Relaxed structures from a DFT study of Mg on Ga's site at the Ga core of the Frank partial of vacancy type in GaAs (F-43m)

They can include metastable forms and reference structures, such as a clean host or a free molecule. Learned potentials proposed many of the starting structures, and made any amorphous part.

The defect in the dipole's cell (As308Ga307Mg, net moment 0.5 μB), relaxed in r2SCAN:
616
Lattice="21.3215 -21.2769 -1.8854 20.0624 21.2769 1.9412 0 0 16.0337" pbc="T T T"
As 23.967 -11.877 0.05
Ga 26.285 -11.041 0.028
As 26.289 -8.584 0.032
Ga 28.535 -7.611 0.007
As 33.069 -7.449 0.034
Ga 7.864 -6.636 0.043
Ga 35.284 -6.272 0.043
As 28.507 -5.203 0.021
Ga 24.008 -4.542 0.041
As 7.915 -4.167 0.032
Ga 30.552 -3.87 0.04
As 35.3 -3.761 0.033
Ga 10.278 -3.615 -0.031
Ga 3.355 -2.955 0.03
Ga 37.652 -2.859 0.048
As 24.109 -2.109 0.038
Ga 29.541 -1.679 -0.046
Ga 26.377 -1.224 0.036
As 3.503 -0.47 0.042
As 37.751 -0.365 0.03
As 19.104 -18.348 0.091
Ga 21.487 -17.584 0.094
As 21.58 -15.12 0.073
Ga 23.936 -14.34 0.06
Ga 16.954 -14.09 0.077
As 17.007 -11.626 0.071
Ga 19.351 -10.945 0.065
Ga 12.43 -10.403 0.078
As 19.38 -8.496 0.063
As 12.444 -7.946 0.09
Ga 21.702 -7.754 0.053
Ga 14.815 -7.39 0.06
As 21.707 -5.309 0.053
As 14.846 -4.958 0.062
Ga 17.193 -4.327 0.068
As 17.247 -1.909 0.091
Ga 19.562 -1.172 0.07
Ga 12.703 -0.595 0.096
Ga 14.954 2.12 0.218
As 12.601 1.736 0.87
Ga 9.471 7.572 1.786
As 7.359 6.186 1.938
As 14.093 7.658 1.924
As 9.532 10.03 1.875
As 16.309 11.024 1.949
Ga 11.683 11.339 1.913
Ga 27.458 -14.288 2.034
As 27.474 -11.786 2.039
Ga 29.686 -10.617 2.014
As 29.763 -8.154 2.029
Ga 25.148 -7.77 2.039
Ga 31.89 -6.759 2.04
As 25.147 -5.319 2.042
Ga 27.403 -4.382 2.024
As 31.906 -4.245 2.038
As 4.507 -3.833 2.032
Ga 6.894 -3.163 2.034
Ga 34.141 -2.938 2.047
As 27.743 -1.958 2.029
Ga 23.002 -1.249 2.047
As 7.176 -0.65 2.023
As 34.205 -0.404 2.042
Ga 4.816 0.319 2.021
Mg 31.964 0.948 2.03
As 22.996 1.179 2.044
Ga 25.309 1.952 2.029
As 4.969 2.821 2.01
As 32.151 3.539 2.019
Ga 7.375 3.609 2.017
Ga 34.517 4.058 2.023
As 25.31 4.361 2.021
As 18.54 4.523 2.044
Ga 27.664 4.912 2.018
Ga 20.829 5.303 2.025
As 34.668 6.54 2.013
As 27.728 7.355 2.004
As 20.847 7.742 1.992
Ga 30.106 7.871 2.007
Ga 23.163 8.479 1.995
Ga 16.34 8.584 1.962
As 30.12 10.33 1.999
As 23.189 10.923 1.981
Ga 25.528 11.606 1.987
Ga 18.615 11.865 1.963
As 25.563 14.054 1.977
As 18.64 14.32 1.954
Ga 20.978 15.104 1.965
As 21.048 17.564 1.958
As 22.68 -18.407 2.102
Ga 17.923 -17.501 2.092
As 25.117 -15.147 2.067
As 18.061 -15.017 2.08
Ga 20.419 -14.283 2.078
As 20.477 -11.818 2.068
As 13.546 -11.332 2.072
Ga 22.812 -11.049 2.056
Ga 15.9 -10.716 2.075
As 22.838 -8.59 2.054
As 15.922 -8.264 2.076
As 8.957 -7.56 2.055
Ga 18.27 -7.623 2.068
Ga 11.309 -6.961 2.065
As 18.294 -5.186 2.073
As 11.324 -4.476 2.071
Ga 20.609 -4.454 2.06
Ga 13.734 -4.113 2.068
As 20.692 -2.018 2.063
As 13.707 -1.718 2.076
Ga 16.084 -1.074 2.083
Ga 38.96 0.447 2.052
As 16.256 1.318 2.094
Ga 18.524 2.094 2.062
Ga 13.993 5.265 2.127
As 11.57 4.748 2.537
As 12.744 1.5 3.386
As 10.849 6.886 3.662
Ga 12.896 8.282 3.906
As 12.892 10.716 3.923
As 15.151 14.245 3.943
As 17.509 17.594 3.948
As 19.98 20.875 3.949
Ga 26.273 -11.041 4.044
As 26.281 -8.582 4.046
As 12.447 -7.934 4.046
Ga 28.511 -7.579 4.025
As 33.074 -7.461 4.039
As 28.494 -5.182 4.035
Ga 24.01 -4.546 4.048
Ga 30.551 -3.869 4.032
Ga 3.355 -2.958 4.028
Ga 26.378 -1.23 4.03
As 3.508 -0.475 4.001
Ga 1.169 0.396 3.997
Ga 35.4 0.476 4.026
Ga 21.863 2.018 4.046
Ga 15.04 2.114 4.028
As 8.555 2.616 4.046
As 35.61 3.031 4.018
Ga 3.747 3.652 3.996
As 28.749 4.108 4.046
As 21.919 4.452 4.036
Ga 31.14 4.504 4.016
Ga 24.228 5.19 4.04
Ga 17.434 5.347 4.045
As 31.202 6.962 4.027
Ga 33.574 7.481 4.018
As 24.275 7.622 4
As 17.44 7.779 3.986
Ga 26.617 8.275 3.984
Ga 19.737 8.586 3.997
As 26.642 10.711 3.985
As 19.75 11.033 3.975
Ga 29.016 11.256 4
Ga 15.135 11.771 3.952
Ga 22.076 11.797 3.982
As 22.121 14.254 3.972
Ga 24.474 14.971 3.982
Ga 17.469 15.127 3.956
Ga 19.875 18.398 3.957
As 19.107 -18.346 4.101
Ga 21.491 -17.586 4.107
As 21.58 -15.122 4.086
Ga 23.934 -14.344 4.075
Ga 16.938 -14.115 4.08
As 23.96 -11.879 4.063
As 16.998 -11.646 4.075
Ga 19.344 -10.955 4.072
Ga 12.437 -10.39 4.061
As 19.377 -8.504 4.07
Ga 21.701 -7.759 4.06
Ga 14.813 -7.37 4.085
Ga 7.857 -6.632 4.06
Ga 35.285 -6.274 4.065
As 21.709 -5.313 4.062
As 14.838 -4.932 4.095
Ga 17.19 -4.324 4.078
As 7.9 -4.159 4.064
As 35.3 -3.762 4.065
Ga 37.651 -2.858 4.069
As 24.109 -2.113 4.054
As 17.247 -1.905 4.068
Ga 29.539 -1.68 4.1
Ga 19.562 -1.166 4.056
Ga 12.708 -0.785 4.135
As 37.75 -0.363 4.073
Ga 8.249 0.115 4.148
As 30.49 0.491 4.072
As 26.4 1.152 4.051
As 19.563 1.264 4.091
As 15.171 4.508 4.088
Ga 10.268 -3.64 4.177
Ga 11.028 3.094 4.252
As 10.353 -1.221 4.815
Ga 28.611 1.817 4.838
Ga 9.556 7.33 5.786
As 9.598 9.879 5.83
As 7.347 6.149 5.9
As 13.994 7.528 5.939
Ga 11.683 11.317 5.924
Ga 27.492 -14.31 6.047
As 27.488 -11.804 6.035
Ga 29.715 -10.665 5.956
As 29.773 -8.188 6.001
Ga 31.89 -6.778 6.037
Ga 27.399 -4.389 6.047
As 31.887 -4.263 6.041
As 4.471 -3.848 6.042
As 34.118 -0.335 6.041
Ga 4.668 0.34 6.031
Ga 31.889 0.852 6.043
Ga 25.219 1.912 6.038
As 4.952 2.823 6
As 32.143 3.406 6.019
Ga 7.375 3.602 6.018
Ga 34.52 4 6.025
As 25.347 4.343 6.028
Ga 27.682 5.06 6.016
Ga 20.811 5.292 6.04
As 34.644 6.498 6.022
As 27.711 7.462 6.011
As 20.859 7.734 5.997
Ga 30.107 7.898 6.019
Ga 16.252 8.516 5.98
Ga 23.171 8.482 6.001
As 30.128 10.35 6.011
As 23.189 10.923 5.988
As 16.285 10.977 5.962
Ga 25.533 11.588 5.994
Ga 18.594 11.842 5.975
As 25.562 14.041 5.989
As 18.63 14.304 5.964
Ga 20.971 15.096 5.972
As 21.046 17.558 5.963
As 22.692 -18.407 6.115
Ga 17.931 -17.497 6.101
As 25.135 -15.148 6.076
As 18.055 -15.016 6.089
Ga 20.414 -14.282 6.086
As 20.473 -11.818 6.078
As 13.534 -11.319 6.077
Ga 22.807 -11.048 6.067
Ga 15.896 -10.734 6.079
As 22.835 -8.59 6.065
As 15.921 -8.287 6.077
Ga 25.143 -7.769 6.051
As 8.971 -7.566 6.062
Ga 18.266 -7.631 6.075
Ga 11.358 -7.09 6.078
As 25.142 -5.32 6.055
As 18.288 -5.195 6.078
As 11.41 -4.662 6.085
Ga 20.602 -4.462 6.066
Ga 13.745 -4.009 6.102
Ga 6.836 -3.163 6.064
Ga 34.077 -2.94 6.051
As 20.661 -2.028 6.068
As 27.717 -1.964 6.062
As 13.857 -1.565 6.143
Ga 22.974 -1.259 6.053
Ga 16.206 -1.031 6.088
As 6.927 -0.633 6.085
Ga 38.982 0.448 6.069
As 22.939 1.168 6.051
As 16.055 1.371 6.134
Ga 18.387 2.11 6.078
As 18.51 4.535 6.069
Ga 13.898 5.079 6.074
As 12.109 3.436 6.385
As 10.384 -1.185 7.342
Ga 28.595 1.844 7.299
As 10.704 6.865 7.842
Ga 12.829 8.205 7.936
As 12.874 10.667 7.934
Ga 26.285 -11.043 8.044
As 26.29 -8.585 8.049
Ga 28.538 -7.617 8.022
As 33.07 -7.45 8.048
As 28.511 -5.21 8.038
As 7.915 -4.165 8.048
Ga 30.555 -3.877 8.047
Ga 10.279 -3.614 7.985
Ga 3.357 -2.955 8.048
Ga 26.353 -1.223 8.047
Ga 8.337 0.211 7.963
Ga 1.17 0.397 8.04
As 26.383 1.157 8.041
As 8.586 2.825 8.045
As 35.614 3.037 8.036
Ga 3.768 3.652 8.005
As 28.735 4.14 8.018
As 21.923 4.451 8.039
Ga 31.13 4.476 8.009
Ga 24.229 5.192 8.012
As 31.207 6.94 8.017
Ga 33.571 7.487 8.021
As 24.27 7.623 8.011
As 17.449 7.778 7.982
Ga 26.61 8.278 8.029
Ga 19.743 8.583 7.991
As 26.637 10.711 8.011
As 19.751 11.03 7.98
Ga 29.01 11.255 8.013
Ga 15.115 11.752 7.96
Ga 22.075 11.793 7.989
As 15.149 14.233 7.957
As 22.112 14.247 7.98
Ga 24.46 14.96 7.987
Ga 17.468 15.123 7.966
As 17.515 17.593 7.961
Ga 19.885 18.4 7.968
As 20.013 20.877 7.963
As 19.104 -18.347 8.108
Ga 21.49 -17.583 8.11
As 21.58 -15.12 8.089
Ga 23.936 -14.34 8.076
Ga 16.942 -14.108 8.094
As 23.966 -11.877 8.067
As 16.997 -11.641 8.088
Ga 19.343 -10.954 8.082
Ga 12.43 -10.406 8.095
As 19.375 -8.503 8.08
As 12.444 -7.949 8.107
Ga 21.697 -7.758 8.07
Ga 14.813 -7.392 8.077
Ga 7.864 -6.633 8.06
Ga 35.278 -6.259 8.067
As 21.704 -5.313 8.071
As 14.845 -4.959 8.079
Ga 24.004 -4.546 8.058
Ga 17.191 -4.329 8.084
As 35.282 -3.736 8.065
Ga 37.642 -2.853 8.072
As 24.093 -2.112 8.059
As 17.244 -1.91 8.107
Ga 29.533 -1.691 8.055
Ga 19.558 -1.173 8.084
Ga 12.704 -0.594 8.112
As 3.505 -0.471 8.062
As 37.713 -0.358 8.064
As 30.516 0.508 8.062
Ga 35.356 0.505 8.053
As 19.561 1.258 8.052
Ga 21.857 2.017 8.053
As 15.112 4.523 8.118
Ga 17.389 5.349 8.079
Ga 14.954 2.12 8.233
Ga 10.729 4.36 8.16
As 12.6 1.736 8.887
Ga 9.472 7.57 9.802
As 14.093 7.658 9.94
As 9.533 10.029 9.89
Ga 11.684 11.336 9.929
Ga 29.686 -10.624 10.03
As 29.761 -8.162 10.046
Ga 27.404 -4.394 10.041
As 4.509 -3.834 10.049
As 27.718 -1.963 10.046
As 7.179 -0.65 10.04
Ga 4.821 0.319 10.038
Ga 31.873 0.994 10.047
Ga 25.277 1.955 10.046
As 4.97 2.82 10.027
As 32.155 3.477 10.037
Ga 7.375 3.609 10.034
Ga 34.541 4.021 10.041
As 25.302 4.364 10.038
Ga 27.647 4.941 10.035
Ga 20.827 5.303 10.042
As 7.359 6.185 9.954
As 34.648 6.512 10.03
As 27.721 7.374 10.02
As 20.846 7.742 10.009
Ga 30.105 7.863 10.024
Ga 23.161 8.481 10.012
Ga 16.341 8.582 9.981
As 30.122 10.324 10.015
As 23.188 10.924 9.998
As 16.311 11.021 9.969
Ga 25.527 11.607 10.004
Ga 18.616 11.863 9.982
As 25.563 14.055 9.994
As 18.641 14.318 9.974
Ga 20.98 15.103 9.984
As 21.05 17.562 9.978
As 22.681 -18.408 10.119
Ga 17.933 -17.498 10.112
As 25.117 -15.148 10.083
As 18.058 -15.017 10.099
Ga 20.418 -14.283 10.095
Ga 27.458 -14.29 10.051
As 20.475 -11.818 10.085
As 27.473 -11.788 10.056
As 13.544 -11.34 10.089
Ga 22.811 -11.05 10.073
Ga 15.897 -10.721 10.092
As 22.837 -8.591 10.07
As 15.919 -8.269 10.092
Ga 25.147 -7.772 10.055
As 8.957 -7.559 10.07
Ga 18.267 -7.626 10.085
Ga 11.309 -6.961 10.08
Ga 31.891 -6.782 10.056
As 25.145 -5.321 10.058
As 18.291 -5.189 10.089
As 11.324 -4.476 10.087
Ga 20.605 -4.456 10.077
As 31.885 -4.267 10.055
Ga 13.733 -4.114 10.084
Ga 6.896 -3.162 10.051
Ga 34.061 -2.931 10.063
As 20.681 -2.02 10.08
As 13.707 -1.719 10.093
Ga 22.985 -1.247 10.064
Ga 16.084 -1.074 10.099
As 34.067 -0.307 10.057
Ga 38.949 0.45 10.068
As 22.973 1.18 10.06
As 16.254 1.317 10.11
Ga 18.52 2.094 10.079
As 18.539 4.523 10.06
Ga 13.994 5.264 10.144
As 11.57 4.747 10.554
As 12.744 1.5 11.403
As 10.849 6.885 11.679
Ga 12.896 8.282 11.923
As 12.892 10.716 11.94
Ga 28.514 -7.584 12.042
Ga 3.357 -2.958 12.044
Ga 29.531 -1.689 12.036
As 3.51 -0.475 12.014
Ga 1.172 0.395 12.008
As 30.518 0.507 12.033
As 26.382 1.152 12.049
Ga 15.039 2.114 12.046
Ga 3.748 3.651 12.012
As 31.207 6.938 12.034
Ga 33.574 7.472 12.04
As 24.272 7.624 12.017
As 17.441 7.776 12.004
Ga 26.611 8.281 12.006
Ga 19.738 8.584 12.015
As 26.641 10.715 12.003
As 19.752 11.031 11.992
Ga 29.015 11.258 12.013
Ga 15.134 11.772 11.969
Ga 22.077 11.796 12
As 15.15 14.249 11.96
As 22.123 14.252 11.989
Ga 24.475 14.97 12
Ga 17.469 15.128 11.973
As 17.506 17.596 11.965
Ga 19.874 18.399 11.974
As 19.972 20.876 11.966
As 19.107 -18.346 12.12
Ga 21.491 -17.586 12.123
As 21.58 -15.122 12.101
Ga 23.934 -14.344 12.091
Ga 16.938 -14.115 12.102
As 23.96 -11.879 12.08
As 16.997 -11.647 12.093
Ga 19.343 -10.956 12.09
Ga 26.273 -11.042 12.061
Ga 12.437 -10.39 12.076
As 26.281 -8.582 12.062
As 19.377 -8.504 12.087
As 12.447 -7.934 12.061
Ga 21.7 -7.76 12.076
As 33.075 -7.463 12.059
Ga 14.813 -7.37 12.101
Ga 7.858 -6.632 12.076
Ga 35.279 -6.261 12.074
As 21.707 -5.314 12.078
As 28.497 -5.187 12.052
As 14.837 -4.933 12.111
Ga 24.008 -4.548 12.064
Ga 17.188 -4.324 12.095
As 7.901 -4.16 12.08
Ga 30.553 -3.874 12.06
As 35.282 -3.736 12.067
Ga 37.641 -2.851 12.079
As 24.094 -2.114 12.067
As 17.244 -1.906 12.086
Ga 19.558 -1.166 12.076
Ga 26.355 -1.228 12.051
As 37.712 -0.356 12.072
Ga 35.354 0.507 12.063
As 19.555 1.264 12.11
Ga 21.853 2.02 12.067
As 8.555 2.616 12.063
As 35.614 3.04 12.052
As 28.736 4.133 12.051
As 15.171 4.507 12.105
As 21.915 4.453 12.054
Ga 31.13 4.475 12.062
Ga 24.224 5.193 12.058
Ga 17.434 5.345 12.063
Ga 10.269 -3.64 12.194
Ga 12.709 -0.785 12.152
Ga 8.25 0.115 12.165
Ga 11.027 3.094 12.269
As 10.354 -1.221 12.833
Ga 28.595 1.841 12.788
Ga 9.557 7.329 13.803
As 9.598 9.877 13.848
As 7.347 6.148 13.917
Ga 11.684 11.314 13.942
Ga 29.715 -10.665 13.973
As 29.772 -8.187 14.021
As 27.716 -1.964 14.044
Ga 4.668 0.34 14.047
As 4.952 2.822 14.016
Ga 7.374 3.601 14.035
As 25.347 4.343 14.042
Ga 27.682 5.06 14.047
As 34.644 6.498 14.047
As 13.994 7.528 13.956
As 27.711 7.462 14.027
As 20.859 7.734 14.016
Ga 30.107 7.898 14.027
Ga 16.252 8.514 13.996
Ga 23.172 8.481 14.02
As 30.128 10.35 14.019
As 23.19 10.922 14.006
As 16.286 10.975 13.976
Ga 25.534 11.587 14.014
Ga 18.595 11.841 13.991
As 25.562 14.041 14.007
As 18.631 14.302 13.978
Ga 20.972 15.095 13.988
As 21.048 17.557 13.977
As 22.691 -18.406 14.131
Ga 17.921 -17.5 14.121
As 25.135 -15.148 14.092
As 18.058 -15.016 14.108
Ga 20.415 -14.283 14.103
Ga 27.491 -14.31 14.064
As 20.474 -11.817 14.095
As 27.488 -11.804 14.053
As 13.536 -11.311 14.094
Ga 22.808 -11.048 14.084
Ga 15.898 -10.729 14.096
As 22.836 -8.589 14.081
As 15.923 -8.283 14.093
Ga 25.144 -7.769 14.067
As 8.971 -7.568 14.078
Ga 18.268 -7.628 14.092
Ga 11.358 -7.09 14.094
Ga 31.89 -6.779 14.056
As 25.142 -5.32 14.07
As 18.289 -5.193 14.095
As 11.41 -4.662 14.101
Ga 20.604 -4.46 14.083
Ga 27.399 -4.389 14.058
As 31.886 -4.262 14.065
Ga 13.745 -4.009 14.118
As 4.471 -3.848 14.058
Ga 6.836 -3.164 14.081
Ga 34.077 -2.939 14.073
As 20.661 -2.027 14.086
Ga 22.974 -1.258 14.073
Ga 16.206 -1.031 14.107
As 6.927 -0.634 14.101
As 34.118 -0.334 14.075
Ga 38.982 0.448 14.067
Ga 31.889 0.852 14.055
As 22.939 1.168 14.065
Ga 25.219 1.912 14.051
Ga 18.387 2.109 14.099
As 32.143 3.407 14.056
Ga 34.519 4 14.061
As 18.51 4.534 14.088
Ga 13.897 5.079 14.091
Ga 20.812 5.292 14.06
As 13.857 -1.566 14.16
As 16.055 1.371 14.153
As 12.109 3.435 14.403
Ga 28.611 1.819 15.249
As 10.383 -1.186 15.36
As 10.704 6.865 15.86
Ga 8.335 0.21 15.981
As 30.487 0.494 16.025
As 26.401 1.158 16.04
Ga 3.767 3.652 16.022
As 28.748 4.115 16.023
Ga 24.234 5.188 16.031
As 31.202 6.964 16.024
Ga 33.571 7.496 16.043
As 24.273 7.621 16.029
As 17.449 7.779 15.999
Ga 12.828 8.205 15.954
Ga 19.743 8.583 16.009
As 12.874 10.667 15.952
As 26.639 10.707 16.029
As 19.751 11.03 15.997
Ga 29.01 11.253 16.026
Ga 15.115 11.753 15.97
Ga 22.075 11.793 16.007
As 15.149 14.233 15.962
As 22.112 14.247 15.997
Ga 24.461 14.96 16.004
Ga 17.468 15.123 15.977
As 17.514 17.593 15.966
Ga 19.885 18.4 15.978
As 20.013 20.877 15.966
Ga 1.167 0.397 16.051
Ga 35.401 0.474 16.09
As 19.569 1.258 16.072
Ga 21.868 2.015 16.074
As 8.586 2.824 16.062
As 35.61 3.028 16.07
As 21.927 4.449 16.057
As 15.112 4.523 16.135
Ga 31.14 4.507 16.054
Ga 17.389 5.35 16.097
Ga 26.615 8.271 16.051
Ga 10.729 4.36 16.177
